Nb2CN (I-42m) by DFT (r2SCAN) => net magnetic moment μ 0.00 Bohr magnetons per atom
ordered Na0.5Li0.5MgF3 (R3) by DFT (r2SCAN) => density 2.97 g cm⁻³, energy above the convex hull of competing phases 29 meV per atom, cohesive energy (E_coh) 4.65 eV/atom
Sr2BrClF2 (Pmma) by DFT (PBE) => net magnetic moment μ 0.00 Bohr magnetons per atom
IrPaGe (Pnma) by DFT (r2SCAN) => net magnetic moment μ 0.00 Bohr magnetons per atom
VOsF6 (P-1) by r2SCAN+U => computed minimum direct band gap 0.21 eV
NbTiO4 (I4_1md) by r2SCAN+U => net magnetic moment μ 0.00 Bohr magnetons per atom
V2F9 (P1) by r2SCAN+U => net magnetic moment μ 0.09 Bohr magnetons per atom
Ca2Fe3O8 (P-1) by DFT (r2SCAN) => energy above the convex hull of competing phases 5 meV per atom
RhCa2Si2 (C2/m) by DFT (r2SCAN) => density 3.87 g cm⁻³, energy above the convex hull of competing phases 49 meV per atom, cohesive energy (E_coh) 4.55 eV/atom, density of states at the Fermi level 0.38 per eV per atom
Ta4Ti6N5 (Amm2) by DFT (r2SCAN) => density 9.51 g cm⁻³, cohesive energy (E_coh) 6.85 eV/atom, density of states at the Fermi level 0.52 per eV per atom
Hg4O2BrF (Cc) by r2SCAN+rVV10 => cell volume per atom 19.9 Å³/atom
BiTeBr (P3m1) by r2SCAN+D3 => net magnetic moment μ 0.00 Bohr magnetons per atom
YLiK2P2 (P-4m2) by r2SCANh => computed band gap 2.63 eV
Mn4Mo3O13 (R3) by r2SCAN+U => cell volume per atom 29.1 Å³/atom
La3SmAl2 (P21/m) by DFT (r2SCAN) => density 5.72 g cm⁻³, energy above the convex hull of competing phases 20 meV per atom, density of states at the Fermi level 0.74 per eV per atom
rutile MnO2 by r2SCAN+U => density 5.21 g cm⁻³ [measured: density 5.026 g/cm³ (pyrolusite, given as specific gravity)]